Relaxed structures from a DFT study of interstitial B at the Lomer edge dislocation in C (Fd-3m)

They can include metastable forms and reference structures, such as a clean host or a free molecule. Learned potentials proposed many of the starting structures, and made any amorphous part.

The defect in the dipole's cell (BC560, net moment 1 μB), relaxed in r2SCAN:
561
Lattice="12.608 -12.6352 -1.2587 12.6073 12.6352 1.2585 0 0 10.0687" pbc="T T T"
C 12.612 -11.274 0
C 13.984 -10.378 -0.001
C 11.471 -10.34 -0.001
C 12.908 -7.666 -0.001
C 15.449 -7.681 -0.001
C 7.974 -7.576 -0.001
C 10.432 -7.639 -0.001
C 11.683 -6.762 -0.001
C 14.19 -6.766 -0.001
C 16.758 -6.77 -0.002
C 9.221 -6.747 -0.001
C 5.484 -4.233 0
C 7.961 -4.234 0
C 10.392 -4.135 0
C 12.854 -4.069 0
C 15.405 -4.021 -0.001
C 20.708 -4.019 0.02
C 18.051 -3.949 -0.016
C 6.722 -3.435 0
C 4.315 -3.305 0
C 9.129 -3.307 0
C 11.545 -3.19 0
C 14.04 -3.138 0
C 16.624 -3.051 -0.008
C 19.464 -3.055 0.012
C 22.078 -3.107 0.006
C 5.922 -0.848 0
C 7.517 -0.849 0
C 0.994 -0.472 0
C 3.502 -0.544 0
C 9.934 -0.544 0
C 12.432 -0.463 0.001
C 14.934 -0.396 0.006
C 23.686 -0.429 0.001
C 21.099 -0.335 -0.001
C 17.404 -0.195 0.029
C 19.429 -2.095 1.24
C 17.66 -1.128 1.244
C 12.473 -12.161 1.259
C 14.068 -9.482 1.258
C 11.559 -9.447 1.258
C 12.867 -8.563 1.258
C 15.416 -8.594 1.258
C 10.396 -8.51 1.257
C 6.723 -5.904 1.258
C 9.22 -5.899 1.258
C 11.682 -5.878 1.258
C 14.189 -5.858 1.257
C 16.759 -5.838 1.254
C 19.344 -5.845 1.258
C 5.471 -5.069 1.258
C 7.974 -5.07 1.258
C 10.431 -5.006 1.258
C 12.902 -4.966 1.258
C 15.444 -4.935 1.256
C 18.048 -4.885 1.252
C 6.721 -2.626 1.258
C 4.38 -2.439 1.258
C 9.062 -2.44 1.258
C 11.453 -2.296 1.259
C 13.952 -2.245 1.26
C 16.546 -2.163 1.257
C 22.119 -2.195 1.261
C 5.637 -1.676 1.258
C 7.804 -1.676 1.258
C 3.32 -1.433 1.258
C 10.119 -1.433 1.258
C 12.582 -1.354 1.259
C 15.097 -1.29 1.26
C 23.542 -1.313 1.26
C 20.92 -1.207 1.258
C 5.17 1.192 1.258
C 8.269 1.191 1.258
C 2.538 1.313 1.258
C 10.896 1.315 1.259
C 13.421 1.375 1.261
C 22.741 1.427 1.258
C 15.873 1.472 1.271
C 18.223 1.685 1.262
C 20.405 1.654 1.255
C 6.721 2.077 1.258
C 3.978 2.189 1.258
C 9.463 2.186 1.259
C 12.059 2.26 1.26
C 14.556 2.321 1.266
C 21.67 2.424 1.256
C 16.963 2.452 1.263
C 19.323 2.616 1.256
C 5.431 4.912 1.258
C 8.022 4.904 1.259
C 10.61 4.944 1.259
C 13.142 4.973 1.259
C 15.613 5.008 1.259
C 18.076 5.064 1.258
C 9.313 5.845 1.26
C 6.731 5.85 1.258
C 11.868 5.863 1.259
C 14.367 5.879 1.259
C 16.83 5.894 1.258
C 19.329 5.896 1.258
C 15.662 8.502 1.259
C 10.679 8.589 1.264
C 13.205 8.562 1.26
C 14.508 9.444 1.259
C 12.018 9.482 1.26
C 12.611 -11.274 2.516
C 13.984 -10.377 2.517
C 11.47 -10.339 2.517
C 12.908 -7.666 2.516
C 15.449 -7.68 2.516
C 7.974 -7.576 2.517
C 10.433 -7.639 2.517
C 11.684 -6.762 2.517
C 14.19 -6.766 2.516
C 16.758 -6.769 2.515
C 6.722 -6.739 2.517
C 9.221 -6.747 2.517
C 5.483 -4.233 2.517
C 7.961 -4.234 2.517
C 10.394 -4.135 2.517
C 12.859 -4.069 2.517
C 15.408 -4.024 2.516
C 18.027 -3.952 2.51
C 20.669 -3.98 2.519
C 6.722 -3.435 2.517
C 4.314 -3.305 2.517
C 9.13 -3.307 2.517
C 11.549 -3.19 2.517
C 14.052 -3.142 2.517
C 16.641 -3.072 2.514
C 22.036 -3.096 2.519
C 19.354 -2.991 2.512
C 5.922 -0.848 2.517
C 7.518 -0.849 2.517
C 0.99 -0.472 2.517
C 3.5 -0.544 2.517
C 9.938 -0.544 2.517
C 12.444 -0.467 2.518
C 14.969 -0.409 2.519
C 23.673 -0.427 2.517
C 17.569 -0.294 2.517
C 21.063 -0.321 2.516
C 5.002 0.313 2.517
C 8.438 0.313 2.517
C 2.398 0.428 2.517
C 11.039 0.429 2.517
C 13.564 0.485 2.518
C 22.563 0.54 2.517
C 16.063 0.572 2.522
C 18.509 0.849 2.515
C 20.121 0.832 2.514
C 6.722 3.002 2.517
C 4.044 3.095 2.517
C 9.399 3.09 2.517
C 11.978 3.154 2.518
C 14.476 3.206 2.52
C 16.907 3.312 2.519
C 21.738 3.294 2.515
C 19.327 3.426 2.516
C 5.412 3.978 2.517
C 8.035 3.972 2.517
C 10.639 4.033 2.518
C 13.178 4.079 2.519
C 15.645 4.14 2.519
C 18.086 4.229 2.517
C 20.568 4.223 2.516
C 16.832 6.74 2.517
C 9.32 6.768 2.524
C 11.874 6.768 2.52
C 14.371 6.76 2.518
C 15.622 7.632 2.517
C 8.055 7.707 2.526
C 10.629 7.68 2.521
C 13.156 7.667 2.518
C 14.595 10.338 2.517
C 12.095 10.38 2.519
C 13.46 11.275 2.518
C 12.473 -12.161 3.775
C 14.068 -9.482 3.775
C 11.559 -9.447 3.775
C 12.867 -8.563 3.775
C 15.416 -8.594 3.775
C 10.396 -8.51 3.776
C 6.723 -5.904 3.775
C 9.221 -5.899 3.775
C 11.683 -5.878 3.775
C 14.189 -5.858 3.775
C 16.757 -5.839 3.775
C 19.338 -5.84 3.775
C 5.471 -5.069 3.775
C 7.974 -5.07 3.775
C 10.431 -5.006 3.775
C 12.903 -4.966 3.775
C 15.444 -4.936 3.775
C 18.043 -4.888 3.775
C 6.721 -2.626 3.775
C 4.379 -2.439 3.775
C 9.063 -2.44 3.775
C 11.457 -2.297 3.775
C 13.964 -2.247 3.775
C 16.57 -2.174 3.775
C 22.096 -2.19 3.775
C 19.356 -2.069 3.775
C 5.637 -1.675 3.775
C 7.805 -1.676 3.775
C 3.319 -1.432 3.775
C 10.121 -1.433 3.775
C 12.589 -1.355 3.775
C 15.117 -1.296 3.775
C 23.533 -1.311 3.775
C 17.746 -1.173 3.775
C 20.898 -1.196 3.775
C 5.17 1.192 3.775
C 8.27 1.191 3.775
C 2.538 1.313 3.775
C 10.899 1.314 3.775
C 13.427 1.372 3.775
C 22.74 1.428 3.775
C 15.895 1.452 3.775
C 18.231 1.675 3.775
C 20.408 1.661 3.775
C 6.72 2.077 3.775
C 3.978 2.189 3.775
C 9.463 2.186 3.775
C 12.061 2.259 3.775
C 14.564 2.313 3.775
C 16.971 2.444 3.775
C 21.671 2.427 3.775
C 19.324 2.617 3.775
C 5.43 4.913 3.775
C 8.021 4.906 3.776
C 10.61 4.944 3.777
C 13.141 4.973 3.776
C 15.613 5.008 3.775
C 18.077 5.064 3.775
C 9.312 5.846 3.778
C 6.727 5.853 3.776
C 11.868 5.863 3.776
C 14.367 5.879 3.776
C 16.83 5.894 3.775
C 15.659 8.502 3.775
C 10.659 8.596 3.778
C 13.197 8.564 3.776
C 14.503 9.445 3.776
C 12.004 9.485 3.777
C 12.612 -11.274 5.033
C 13.984 -10.378 5.034
C 11.471 -10.34 5.034
C 12.908 -7.666 5.034
C 15.449 -7.68 5.034
C 7.974 -7.576 5.034
C 10.432 -7.639 5.034
C 11.683 -6.762 5.034
C 14.19 -6.766 5.034
C 16.758 -6.769 5.035
C 9.221 -6.747 5.034
C 5.483 -4.233 5.034
C 7.961 -4.234 5.034
C 10.394 -4.135 5.033
C 12.859 -4.069 5.033
C 15.408 -4.024 5.035
C 18.027 -3.952 5.041
C 20.669 -3.98 5.031
C 6.722 -3.435 5.034
C 4.313 -3.305 5.034
C 9.13 -3.307 5.034
C 11.549 -3.19 5.033
C 14.052 -3.142 5.034
C 16.641 -3.072 5.037
C 22.036 -3.096 5.031
C 19.354 -2.991 5.038
C 5.922 -0.848 5.034
C 7.518 -0.849 5.034
C 0.99 -0.472 5.033
C 3.5 -0.544 5.034
C 9.938 -0.545 5.033
C 12.444 -0.467 5.033
C 14.969 -0.409 5.031
C 23.673 -0.427 5.033
C 17.569 -0.294 5.033
C 21.063 -0.321 5.034
C 5.002 0.313 5.034
C 8.438 0.312 5.034
C 2.398 0.428 5.034
C 11.039 0.429 5.033
C 13.564 0.485 5.032
C 22.563 0.54 5.033
C 16.063 0.572 5.028
C 18.509 0.849 5.035
C 20.121 0.832 5.036
C 6.721 3.002 5.034
C 4.044 3.095 5.034
C 9.399 3.09 5.034
C 11.979 3.154 5.033
C 14.476 3.206 5.03
C 16.907 3.312 5.031
C 21.738 3.293 5.035
C 19.327 3.426 5.034
C 5.411 3.978 5.034
C 8.035 3.973 5.034
C 10.64 4.032 5.033
C 13.178 4.079 5.032
C 15.645 4.14 5.032
C 18.086 4.229 5.033
C 20.568 4.223 5.034
C 16.831 6.74 5.034
C 9.312 6.777 5.034
C 11.871 6.77 5.034
C 14.37 6.761 5.034
C 15.621 7.632 5.034
C 8.034 7.727 5.034
C 10.621 7.685 5.034
C 13.153 7.668 5.034
C 14.592 10.338 5.034
C 12.086 10.38 5.034
C 13.456 11.276 5.034
C 12.475 -12.163 6.291
C 14.067 -9.483 6.292
C 11.559 -9.448 6.293
C 12.867 -8.564 6.293
C 15.416 -8.595 6.292
C 10.395 -8.511 6.293
C 6.722 -5.904 6.292
C 9.22 -5.899 6.292
C 11.682 -5.878 6.292
C 14.189 -5.858 6.293
C 16.759 -5.838 6.296
C 19.344 -5.845 6.293
C 5.471 -5.069 6.292
C 7.974 -5.071 6.292
C 10.431 -5.006 6.292
C 12.902 -4.966 6.292
C 15.444 -4.935 6.294
C 18.048 -4.885 6.299
C 6.721 -2.626 6.292
C 4.38 -2.439 6.292
C 9.062 -2.44 6.292
C 11.453 -2.296 6.291
C 13.952 -2.245 6.291
C 16.546 -2.163 6.294
C 22.119 -2.195 6.289
C 19.429 -2.095 6.311
C 5.637 -1.676 6.292
C 7.804 -1.676 6.292
C 3.32 -1.433 6.292
C 10.119 -1.433 6.292
C 12.582 -1.354 6.291
C 15.096 -1.29 6.29
C 23.542 -1.314 6.29
C 20.92 -1.207 6.292
C 17.659 -1.128 6.305
C 5.17 1.192 6.292
C 8.269 1.191 6.292
C 2.538 1.313 6.292
C 10.897 1.314 6.291
C 13.421 1.375 6.289
C 22.741 1.427 6.292
C 15.873 1.472 6.279
C 18.223 1.685 6.288
C 20.405 1.654 6.295
C 6.72 2.077 6.292
C 3.978 2.189 6.292
C 9.462 2.186 6.292
C 12.059 2.259 6.291
C 14.556 2.32 6.284
C 21.67 2.424 6.294
C 16.963 2.452 6.287
C 19.323 2.616 6.294
C 5.43 4.913 6.293
C 8.021 4.906 6.291
C 10.61 4.943 6.29
C 13.142 4.972 6.291
C 15.613 5.008 6.291
C 18.076 5.064 6.292
C 9.312 5.846 6.289
C 6.727 5.853 6.292
C 11.868 5.863 6.291
C 14.367 5.879 6.291
C 16.829 5.894 6.292
C 19.329 5.896 6.292
C 15.659 8.502 6.292
C 10.659 8.596 6.29
C 13.197 8.564 6.291
C 14.502 9.445 6.292
C 12.004 9.485 6.291
C 12.854 -4.069 7.55
C 20.708 -4.019 7.53
C 19.464 -3.055 7.539
C 22.078 -3.107 7.544
C 12.432 -0.464 7.549
C 14.934 -0.396 7.544
C 23.686 -0.429 7.549
C 17.403 -0.195 7.521
C 13.553 0.486 7.548
C 22.569 0.535 7.549
C 16.021 0.605 7.524
C 18.471 0.861 7.549
C 11.978 3.154 7.55
C 14.475 3.207 7.548
C 16.904 3.314 7.549
C 10.639 4.033 7.55
C 13.177 4.079 7.549
C 15.643 4.141 7.549
C 9.32 6.767 7.543
C 11.874 6.768 7.548
C 14.371 6.76 7.55
C 8.055 7.707 7.541
C 10.629 7.68 7.546
C 13.156 7.666 7.549
C 12.095 10.379 7.549
C 13.46 11.275 7.55
C 12.611 -11.275 7.551
C 13.984 -10.378 7.551
C 11.47 -10.341 7.551
C 12.908 -7.666 7.551
C 15.449 -7.681 7.551
C 7.973 -7.576 7.551
C 10.432 -7.639 7.551
C 11.683 -6.762 7.551
C 14.19 -6.766 7.551
C 16.758 -6.77 7.552
C 9.22 -6.747 7.551
C 5.484 -4.234 7.551
C 7.961 -4.234 7.551
C 10.392 -4.135 7.55
C 15.405 -4.021 7.551
C 18.051 -3.949 7.567
C 6.722 -3.435 7.551
C 4.315 -3.306 7.551
C 9.129 -3.307 7.551
C 11.545 -3.19 7.55
C 14.04 -3.138 7.55
C 16.624 -3.051 7.558
C 5.922 -0.848 7.551
C 7.517 -0.849 7.551
C 0.994 -0.472 7.55
C 3.502 -0.544 7.551
C 9.934 -0.544 7.55
C 21.098 -0.335 7.551
C 5.002 0.313 7.551
C 8.437 0.312 7.551
C 2.399 0.428 7.551
C 11.035 0.429 7.55
C 20.116 0.812 7.555
C 6.722 3.002 7.551
C 4.044 3.095 7.551
C 9.399 3.09 7.55
C 21.736 3.291 7.552
C 19.325 3.426 7.551
C 5.412 3.978 7.551
C 8.035 3.972 7.55
C 18.085 4.23 7.551
C 20.567 4.223 7.551
C 16.831 6.74 7.55
C 15.622 7.632 7.55
C 14.595 10.338 7.55
C 12.475 -12.163 8.81
C 14.067 -9.483 8.809
C 11.559 -9.448 8.809
C 12.867 -8.564 8.809
C 15.415 -8.595 8.809
C 10.395 -8.511 8.809
C 6.723 -5.904 8.809
C 9.22 -5.899 8.809
C 11.682 -5.878 8.809
C 14.189 -5.857 8.809
C 16.759 -5.839 8.809
C 19.347 -5.848 8.809
C 5.471 -5.069 8.81
C 7.974 -5.07 8.809
C 10.431 -5.006 8.809
C 12.902 -4.965 8.809
C 15.445 -4.934 8.809
C 18.052 -4.889 8.809
C 6.721 -2.627 8.809
C 4.381 -2.439 8.81
C 9.059 -2.44 8.809
C 11.443 -2.295 8.809
C 13.918 -2.239 8.809
C 19.746 -2.227 8.81
C 22.215 -2.2 8.809
C 16.439 -2.137 8.809
C 5.637 -1.676 8.809
C 7.803 -1.676 8.809
C 3.323 -1.433 8.81
C 10.114 -1.433 8.809
C 12.568 -1.354 8.809
C 15.051 -1.295 8.809
C 21.056 -1.263 8.81
C 23.577 -1.323 8.809
B 18.815 -1.149 8.808
C 17.397 -1.008 8.809
C 5.17 1.192 8.809
C 8.269 1.191 8.809
C 2.538 1.313 8.81
C 10.895 1.315 8.809
C 13.418 1.376 8.809
C 22.739 1.424 8.809
C 15.87 1.475 8.809
C 20.396 1.647 8.809
C 18.218 1.687 8.809
C 6.721 2.077 8.809
C 3.978 2.189 8.809
C 9.462 2.186 8.809
C 12.058 2.26 8.809
C 14.555 2.32 8.809
C 21.666 2.419 8.809
C 16.959 2.454 8.809
C 19.32 2.616 8.809
C 5.431 4.912 8.81
C 8.022 4.904 8.809
C 10.61 4.944 8.808
C 13.142 4.972 8.809
C 15.613 5.008 8.809
C 18.075 5.064 8.809
C 9.313 5.845 8.808
C 6.731 5.85 8.809
C 11.868 5.863 8.809
C 14.367 5.879 8.809
C 16.829 5.894 8.809
C 19.329 5.896 8.809
C 15.662 8.501 8.809
C 10.679 8.589 8.803
C 13.205 8.562 8.808
C 14.508 9.444 8.809
C 12.018 9.482 8.807
C 5.002 0.313 10.068
C 8.437 0.312 10.068
C 2.399 0.427 10.069
C 11.035 0.429 10.069
C 13.553 0.487 10.071
C 22.569 0.535 10.07
C 16.021 0.605 10.094
C 20.116 0.812 10.064
C 18.471 0.861 10.069
C 6.722 3.002 10.068
C 4.044 3.095 10.068
C 9.399 3.09 10.068
C 11.978 3.154 10.069
C 14.475 3.207 10.07
C 16.904 3.314 10.07
C 21.736 3.291 10.067
C 19.325 3.426 10.067
C 5.412 3.977 10.068
C 8.036 3.972 10.068
C 10.639 4.033 10.068
C 13.177 4.079 10.069
C 15.643 4.141 10.069
C 18.085 4.23 10.068
C 20.567 4.223 10.067
C 16.832 6.74 10.068
C 9.322 6.768 10.068
C 11.875 6.768 10.068
C 14.372 6.76 10.068
C 15.623 7.632 10.068
C 8.057 7.705 10.068
C 10.632 7.68 10.068
C 13.157 7.667 10.068
C 14.602 10.338 10.068
C 12.121 10.379 10.068
C 13.47 11.273 10.068
